Calculated properties

TaMo$_{2}$MnRu$_{2}$ (I4/mmm) was studied in HSE06, where its density of states within about 0.4 eV of the Fermi level equals 0.588 states/eV per atom.

Within mBEEF, a neutral La vacancy defect (VLa) in LaYCu$_{2}$ (P4/mmm) (32-atom cell) is found to have a density of states within about 0.4 eV of the Fermi level of 0.736 states/eV per atom.

W$_{2}$B$_{3}$ (Imm2) was studied in GGA-PBEsol, where its density of states within about 0.4 eV of the Fermi level equals 0.268 states/eV per atom.

A Ga-for-Zn substitution (GaZn) in La$_{6}$CoZn$_{2}$ (P$\bar{6}$2m) (1 in 6) was studied in r2SCAN+SOC, where its density of states within about 0.4 eV of the Fermi level equals 1.144 states/eV per atom.

Within GGA-PBEsol, a Pt-for-Ni substitution (PtNi) in Ni$_{3}$Si (P6$_{3}$/mmc) (1 in 18) is found to have a density of states within about 0.4 eV of the Fermi level of 0.778 states/eV per atom.

Within r2SCAN+SOC, a neutral W vacancy defect (Va$_{\mathrm{W}}$) in V$_{3}$WAl$_{2}$C$_{2}$ (P3m1) (32-atom cell) is found to have a density of states within about 0.4 eV of the Fermi level of 0.499 states/eV per atom.

Within HSE06, a Hf-for-Ca substitution (HfCa) (7-fold site) in CaGe$_{2}$ (P$\bar{3}$m1) (1 in 12) is found to have a density of states within about 0.4 eV of the Fermi level of 0.238 states/eV per atom.

Neutral antisite Al on the Ga sublattice (AlGa) in BaZnGa$_{2}$Al (I$\bar{4}$m2) (25-atom cell) was studied in r²SCAN, where its density of states within about 0.4 eV of the Fermi level equals 0.319 states/eV per atom.

Within LDA, Nb$_{4}$IrPd$_{3}$Si$_{4}$ (Pm) is found to have a density of states within about 0.4 eV of the Fermi level of 0.536 states/eV per atom.

Neutral antisite Ni on the Pd sublattice (NiPd) in Hf$_{2}$PdNiSi$_{4}$ (Pm) (32-atom cell) was studied in HSE06, where its density of states within about 0.4 eV of the Fermi level equals 0.374 states/eV per atom.

A Cu-for-Zn substitution (CuZn) (8-fold site) in Sr$_{2}$Ag$_{4}$Zn$_{3}$In (C222) (1 in 9) was studied in r²SCAN, where its density of states within about 0.4 eV of the Fermi level equals 0.446 states/eV per atom.

Within BEEF-vdW, a neutral Ta vacancy defect (VTa) (site 3 of 3) in Ta$_{3}$W$_{3}$Mo (Cm) (28-atom cell) is found to have a density of states within about 0.4 eV of the Fermi level of 0.727 states/eV per atom.

Within r²SCAN, a Si-for-Sn substitution (SiSn) in La$_{5}$Sn$_{3}$O (P6$_{3}$/mcm) (1 in 12) is found to have a density of states within about 0.4 eV of the Fermi level of 0.552 states/eV per atom.

Cl substituting for O (site 1 of 2) in TaTi2O6 (P42/mnm) (1 in 24) was studied in r²SCAN, where its density of states within about 0.4 eV of the Fermi level equals 0.304 states/eV per atom, its spin polarisation near the Fermi level equals 74.06 %, its net spin moment of the cell equals 5 μB and its largest spin moment on one atom equals 0.516 μB.

A Fe-for-Co substitution (FeCo) in Co$_{2}$PtPdSi$_{2}$ (P4mm) (25% Fe) was studied in GGA-PBEsol, where its density of states within about 0.4 eV of the Fermi level equals 0.705 states/eV per atom, its spin polarisation near the Fermi level equals -46.58 %, its net spin moment of the cell equals 3.191 μB and its largest spin moment on one atom equals 1.969 μB.

Within GGA-PBEsol, a neutral Si vacancy (6-fold site) in Co6ZrSi4 (P-6m2) (33-atom cell) is found to have a density of states within about 0.4 eV of the Fermi level of 0.773 states/eV per atom, a spin polarisation near the Fermi level of -1.10 %, a net spin moment of the cell of 0.277 μB and a largest spin moment on one atom of 0.071 μB.

Zr$_{6}$FeAs$_{2}$ (P$\bar{6}$2m) was studied in LDA, where its density of states within about 0.4 eV of the Fermi level equals 0.930 states/eV per atom.

Within rev-vdW-DF2, CaZrP$_{2}$ (R$\bar{3}$m) is found to have a density of states within about 0.4 eV of the Fermi level of 0.168 states/eV per atom.

Sn$_{8}$Ge$_{3}$Si$_{5}$ (Pm) was studied in MS1, where its density of states within about 0.4 eV of the Fermi level equals 0.086 states/eV per atom.

Within vdW-DF-cx, V$_{3}$W (Fm$\bar{3}$m) is found to have a density of states within about 0.4 eV of the Fermi level of 1.373 states/eV per atom.

Within LDA, a Cd-for-Al substitution (CdAl) (site 3 of 3) in Sr$_{2}$Au$_{3}$AgAl$_{4}$ (C222) (1 in 12) is found to have a density of states within about 0.4 eV of the Fermi level of 0.482 states/eV per atom.

A Zn-for-Al substitution (ZnAl) in Ta$_{2}$MoAlN$_{2}$ (P4/nmm) (1 in 8) was studied in r²SCAN, where its density of states within about 0.4 eV of the Fermi level equals 0.283 states/eV per atom.

Fe$_{6}$Co$_{2}$Pd$_{3}$Ni (P4mm) was studied in HSE06, where its density of states within about 0.4 eV of the Fermi level equals 0.360 states/eV per atom, its spin polarisation near the Fermi level equals -44.59 % and its largest spin moment on one atom equals 3.448 μB.

Within GGA-PBEsol, a neutral Zr vacancy in HfZrTaSi6 (P2) (36-atom cell) is found to have a density of states within about 0.4 eV of the Fermi level of 0.341 states/eV per atom.

Pd substituting for Sn in A15 Nb3Sn (Pm-3n) (1 in 8) was studied in HSE06, where its density of states within about 0.4 eV of the Fermi level equals 0.855 states/eV per atom.

Within r2SCAN+SOC, a neutral As-on-Sb antisite (site 4 of 4) in InGa4AsSb4 (R3m) (30-atom cell) is found to have a density of states within about 0.4 eV of the Fermi level of 0.041 states/eV per atom.

Y substituting for Tm in TmAl2 (Fd-3m) (1 in 8) was studied in GGA-PBEsol, where its density of states within about 0.4 eV of the Fermi level equals 2.483 states/eV per atom, its spin polarisation near the Fermi level equals -77.66 %, its net spin moment of the cell equals 9.117 μB and its largest spin moment on one atom equals 1.320 μB.

Within AM05+U, a Cu-for-Pd substitution (CuPd) in delafossite PdCoO$_{2}$ (R$\bar{3}$m) (1 in 7) (remark: doubtful: the average over energy may be far from the value at the Fermi level itself, and can even change the other way) is found to have a density of states within about 0.4 eV of the Fermi level of 0.194 states/eV per atom.

Within r2SCAN+D3(BJ)-ATM, an I-for-S substitution (IS) (next to 3 Mo) in NbMo$_{3}$S$_{4}$Se$_{4}$ (Pmm2) (1 in 16) is found to have a density of states within about 0.4 eV of the Fermi level of 0.254 states/eV per atom.

Within GGA-PBEsol, a Sn-for-Al substitution (SnAl) (next to 1 Al) in Ca$_{5}$Al$_{4}$ (C2/m) (1 in 16) is found to have a density of states within about 0.4 eV of the Fermi level of 0.734 states/eV per atom.

Ta4Nb4AsP7 (Cm) was studied in GGA-PBEsol, where its density of states within about 0.4 eV of the Fermi level equals 0.209 states/eV per atom.

Within LDA, a Mn-for-Fe substitution (MnFe) in Fe$_{2}$TlS$_{2}$ (I4/mmm) (1 in 10) is found to have a density of states within about 0.4 eV of the Fermi level of 0.459 states/eV per atom.